Computed values

hydroxylated monoclinic HfO2(001), with 7.6 bridging OH per nm², C atom (in C6H17HfN2O; bonded to 3 H and N; one of 2 alike) of the adsorbed product of the step O-Hf(NEtMe)3* + H2O → O-Hf(NEtMe)2(OH)* + HNEtMe (earlier: Hf(NEtMe)4 binds at O-H and loses NEtMe as HNEtMe), coverage 0.95 per nm² / r2SCAN ΔSCF on r2SCAN+rVV10 geometries (remark: not checked against measurements; the product may have lower forms) / carbon 1s core-electron binding-energy shift relative to C bonded to 3 H and N in gaseous Hf(NEtMe)4, averaged over 4 such atoms -0.51 eV / ground-state (initial-state) contribution to the C 1s binding-energy shift relative to C bonded to 3 H and N in gaseous Hf(NEtMe)4, averaged over 4 such atoms 0.17 eV / screening contribution to the C 1s CLS relative to gas-phase TEMAHf (C bonded to 3 H and N, averaged over 4 such atoms) -0.68 eV